{"compound": "Fe1 Ge1 Ru1 Ti1", "space_group": "F-43m", "system": "-1.5% [001] uniaxial strain", "method": "PET-OMat-S (machine-learned potential)", "strain energy per atom [meV atom⁻¹]": 2.803, "axial stress under uniaxial loading (tensile positive) [GPa]": -4.609}